Simulation summary

According to PBE0@PBE, Ga2AlAs3 [I-4m2, No. 119] has a calculated lowest direct bandgap of 2.213 eV.

At the HSE06@PBE level, In2AlP3 [P3m1, No. 156] shows a calculated lowest direct bandgap of 1.936 eV.